With ωB97M-V/C-PCM//B3LYP-D4, we obtain for aqueous HF/H3PO4 etching of the Si-O bond of Si(OH)2F-OH (with 3 extra water molecules treated explicitly, 1 mol L⁻¹ preassembled etchant, via an associative pathway) (remark: this method missed its lab check; the change with temperature is unreliable) a log10(k_Eyring/s⁻¹) per bond at 80 °C with 1 mol/L pre-associated etchant of 3.4 and a log10(k_Eyring/s⁻¹) per bond at 160 °C with 1 mol/L pre-associated etchant of 3.1.
With r2SCAN-D4/SMD//B3LYP-D4, we obtain for the cleavage of the Si-N bond in Si(OH)3-NHSi(OH)3 (Si3N4 cluster model) by aqueous F⁻ in the presence of NH4⁺ (with 3 extra water molecules treated explicitly, 1 mol L⁻¹ preassembled etchant, via an associative pathway) (remark: this method missed its lab check; the change with temperature is unreliable; ωB97M-V's Si-N barriers are far below those from measured etch rates) a log10(k_Eyring/s⁻¹) per bond at 80 °C with 1 mol/L pre-associated etchant of 6.8.
With r2SCAN-D4/SMD//B3LYP-D4, we obtain for the aqueous cleavage of the Si-O bond of Si(OH)3-OAs(OH)2 (a cluster model of arsenic-doped oxide) by HF with H3PO4 (3 further explicit waters, etchant at 1 mol/L, its parts already together, associative path) (remark: this method missed its lab check; the change with temperature is unreliable) a log10(k_Eyring/s⁻¹) per bond at 80 °C with 1 mol/L pre-associated etchant of 5.1 and a log10(k_Eyring/s⁻¹) per bond at 160 °C with 1 mol/L pre-associated etchant of 4.3.